| crystal | case | method | remark | energy relative to the polar Pca21 film [meV per formula unit] |
|---|---|---|---|---|
| ZrO2 (polar orthorhombic Pca2₁) doped with Ga on 6.25% of the cation sublattice and charge-balanced by vacancies on 1.56% of O sites | epitaxially strained to the (111) plane of the polar phase at +2% biaxial strain, in its own lowest-energy orientation, single Zr30Ga2O63 SQS | r2SCAN+rVV10 | not checked against measurements | 0.0 |
| N:Hf0.5Zr0.5O2 (antipolar Pbca, N on 3.12% of anion sites, compensating V_O on 1.56% of O sites) | epitaxially strained to the (001) plane of the polar phase at 0% biaxial strain, in its own lowest-energy orientation, single Hf16Zr16O61N2 SQS | DFT (PBEsol) | not checked against measurements | -9.6 |
| charge-compensated Y-doped tetragonal Hf0.5Zr0.5O2 (P42/nmc) with Y on 12.5% of cation sites and vacancies on 3.12% of O sites | epitaxially strained to the (111) plane of the polar phase at +2% biaxial strain, in its own lowest-energy orientation, single Hf14Zr14Y4O62 SQS | r2SCAN+rVV10 | this method missed its lab check; the polar phase is strongly distorted; the tetragonal cell is distorted, and is tetragonal only on average | -24.4 |
| polar orthorhombic (Pca21) HfO2 with La on 12.5% of the cation sites and compensating vacancies on 3.12% of the O sites | clamped to the polar phase's (001) plane at +2% biaxial strain, in its own lowest orientation, one quasi-random Hf28La4O62 cell | r2SCAN+rVV10 | not checked against measurements; the polar phase is strongly distorted | -13.9 |
| N:ZrO2 (antipolar Pbca, N on 3.12% of anion sites, compensating V_O on 1.56% of O sites) | pseudomorphic to the polar phase's (001) plane biaxially strained by -2%, adopting its own minimum-energy orientation, Zr32O61N2 cell | r2SCAN+rVV10 | not checked against measurements | -42.6 |
| charge-compensated Y-doped tetragonal ZrO2 (P42/nmc) with Y on 12.5% of cation sites and vacancies on 3.12% of O sites | epitaxially strained to the (001) plane of the polar phase at 0% biaxial strain, in its own lowest-energy orientation, single Zr28Y4O62 SQS | DFT-LDA | the same calculation in r2SCAN+rVV10 missed its lab check; a more distorted form of the stress-free polar phase is lower; the tetragonal cell is distorted, and is tetragonal only on average | -42.6 |
| orthorhombic antipolar HfO2 (space group No. 61, Pbca) containing beryllium on 3.12% of its cation sites and charge-balancing oxygen vacancies on 1.56% of its O sites | epitaxially strained to the (111) plane of the polar phase at -2% biaxial strain, in its own lowest-energy orientation, single Hf31BeO63 SQS | r2SCAN meta-GGA | not checked against measurements | -17.7 |
| charge-compensated Be-doped tetragonal Hf0.5Zr0.5O2 (P42/nmc) with Be on 3.12% of cation sites and vacancies on 1.56% of O sites | epitaxially strained to the (111) plane of the polar phase at 0% biaxial strain, in its own lowest-energy orientation, single Zr16Hf15BeO63 SQS | HSE06 on r2SCAN+rVV10 geometries | the same calculation in r2SCAN+rVV10 missed its lab check | 23.9 |
| Hf0.5Zr0.5O2 (polar orthorhombic Pca2₁) doped with Gd on 12.5% of the cation sublattice and charge-balanced by vacancies on 3.12% of O sites | epitaxially strained to the (001) plane of the polar phase at -2% biaxial strain, in its own lowest-energy orientation, single Hf14Zr14Gd4O62 SQS | DFT-LDA | not checked against measurements | -24.0 |